| Compound | Space group | System | Theory | Remark | Result |
|---|---|---|---|---|---|
| Cr2InCl6 (10-11) surface | #162 | 12.7 Å thick layer | r²SCAN+rVV10 | - | density of states N(E) averaged over approximately E_F ± 0.2 eV 0.199 states/eV per atom; spin polarization near E_F 100 %; largest single-site spin moment (m_max) 3.519 μ_B |
| BaAuZn2Ga | I4mm | Ca substituting for Ba, 1 in 5 | HSE | - | substitutional energy 0.15 eV |
| YNi2Cu4 | - | (101) film, about 8 Å thick (on the ordered crystal's own axes), with Pd for the outermost Cu | rev-vdW-DF2 | - | E_vac − E_F 5.07 eV |
| CuF3 | - | Br substituting for F in a sheet, 1 in 24 | HISS | doubtful | CBM depth below vacuum 8.50 eV |
| LaSc2NO2 | P-3m1 | - | SevenNet-l3i5 (machine-learned potential) | without LO-TO splitting | maximum zone-center phonon frequency (no LO-TO splitting) 502 cm^-1 |
| Pb2Sn4TeSSe4 | Cmmm | - | GGA-PBEsol | - | atomic volume 27.6 A^3/atom |
| Mg2CdSe2Te | #36 | - | HLE16 | - | calculated E_g^dir 2.935 eV |
| SrRhNiGa2 (100) surface | #119 | 4.1 Å thick layer | PBEsol+DMFT | - | highest long-lived on-site d-electron moment in the paramagnetic (PM) phase 0.099 μ_B; maximum equal-time d-shell moment 1.089 μ_B; effective mass enhancement 1.191 |
| LaZn3Si | #107 | neutral vacancy on the zinc sublattice (4-fold site), supercell of 25 atoms | r²SCAN | - | average nearest-neighbor outward relaxation at the defect site 0.001 angstrom; largest host-atom relaxation distance 0.112 angstrom |
| Ti5VRh6 | #71 | - | HSE | doubtful: it includes the strain energy of another functional's geometry | E_form -0.92 eV per atom |
| Ba4Cd4P4Br3Cl | #160 | - | r²SCAN+D3(BJ) | doubtful: it includes the strain energy of another functional's geometry | E_mix (ref. BaCdPCl and BaCdPBr, both R3m) 0.965 meV/atom |
| LiMg3W2Pd18 | #107 | - | GGA-PBEsol | - | density of states N(E) averaged over approximately E_F ± 0.4 eV 0.734 states/eV per atom; E_mix (ref. Mg2WPd9 and Li2WPd9, both P4/mmm) 2.274 meV/atom |